Simulation summary

At the r2SCAN meta-GGA level, a defect pair of B at the Be position and the H interstitial in bromellite (beryllium monoxide) (charge -4, C1 symmetry, local vibrational mode: the 2nd highest of 2, a bend or wag of H across its bond to B) (remark: the structure may be metastable in r2SCAN) shows an ω_harm of 1225 cm⁻¹, a harmonic local-mode frequency with boron-10 substituted for the defect's boron-11 atom of 1228 cm⁻¹ and a harmonic wavenumber after ¹⁶O → ¹⁸O isotopic substitution of one oxygen atom 1.52 Å from the defect's boron of 1221 cm⁻¹.
At the HSE06 hybrid DFT level, a defect pair of a monovacancy and the F interstitial in diamond-cubic germanium (space group Fd-3m) (at the measured lattice, charge -1, spin 1, about Cs symmetry, nucleus: Ge with 4 Ge at 2.45 to 2.53 Å, 4.39 Å from the atom with the most spin, mean of 2 alike) (remark: the ground state is unsure; probably depends on the cell's size; the isotropic part lacks core polarization) shows an isotropic hyperfine coupling A_iso of the ⁷³Ge nucleus of -16.0 MHz and a ⁷³Ge anisotropic hf coupling A_aniso (A∥ = A_iso + 2A_aniso) of -1.23 MHz.
At the r2SCAN meta-GGA level, a defect pair of O at the S position and P at the S position in molybdenite (moly disulfide) (space group P6_3/mmc) (2H polytype, at the measured lattice, charge -1, C3v symmetry, local vibrational mode: the highest of 3) shows a fraction of the mode's kinetic energy localized on the defect's O atom of 0.83, a fraction of the mode's kinetic energy on a Mo atom 2.06 Å from the defect's O atom (largest fraction among 3 such atoms) of 0.04, a mode KE fraction on one Mo at 2.06 Å from defect O (2nd highest of 3 values) of 0.04, a fraction of the mode's kinetic energy on a Mo atom 2.06 Å from the defect's O atom (3rd largest fraction among 3 such atoms) of 0.04, a fraction of the mode's kinetic energy localized on the defect's P atom of 0.03 and a polar angle θ of the displacement relative to c (defect O) of 0 degrees.
At the binary-encounter-Bethe (BEB) theory on G0W0 levels//ωB97X-D3(BJ) level, gaseous Nb(NtBu)Br3 (name: tribromo(tert-butylimido)niobium) (remark: not checked against measurements) shows an electron-impact total ionization cross section (TICS) at 10 eV of 0.0211 Å², an electron-impact total ionization cross section (TICS) at 12 eV of 1.20 Å², an electron-impact total ionization cross section (TICS) at 15 eV of 5.57 Å², an electron-impact total ionization cross section (TICS) at 20 eV of 13.1 Å², an electron-impact total ionization cross section (TICS) at 30 eV of 22.7 Å² and an electron-impact total ionization cross section (TICS) at 50 eV of 29.8 Å².